Simulation summary

According to PET-MAD-S 1.6 (machine-learned potential), Ga<sub>4</sub>Sb<sub>2</sub>SnTe in Fmm2, No. 42 (Fmm2-ordered) has a transverse speed of sound in a polycrystal of 2.180 km/s and an elastic Debye temperature of 233.0 K.
According to LAK, SrLa2RuO6 in R-3 has a largest spin moment on one atom of 1.623 μB.
At the PET-OMat-S (machine-learned potential) level, Gd2MoO2 in I4/mmm shows an elastic constant C44 of 24.57 GPa, a Poisson's ratio (Hill average) of 0.206, a longitudinal speed of sound in a polycrystal of 3.382 km/s, a transverse speed of sound in a polycrystal of 2.058 km/s and an elastic Debye temperature of 242.0 K.
At the DFT-HSE06 level, FePdSb in P4/nmm, No. 129 (collinear uudd ordering) shows a density of states within about 0.4 eV of the Fermi level of 0.386 states/eV per atom and a largest spin moment on one atom of 3.164 μB.
At the r2SCAN+D3(BJ) level, TaSn3S2Se6 in P3m1 (at 4.5 GPa) shows a volume of 22.1 Å³ per atom.
At the DFT-PBEsol level, Ag<sub>2</sub>BaMnTe<sub>4</sub> in I222, No. 23 shows a density of states within about 0.2 eV of the Fermi level of 0.354 states/eV per atom, a spin polarisation near the Fermi level of 57.41 % and a largest spin moment on one atom of 3.434 μB.
According to DFT-PBEsol, BaAgNaSe2 in Cmme (on the lattice of BaAgCuSe2) has a hole mass (harmonic mean over directions) of 0.479 m_e, a shear modulus (Hill average) of 24.23 GPa, a Young's modulus (Hill average) of 64.57 GPa, a Poisson's ratio (Hill average) of 0.332 and a longitudinal speed of sound in a polycrystal of 3.978 km/s.
According to SCAN+rVV10, Bi2O2Te in I4/mmm has a volume of 20.1 Å³ per atom.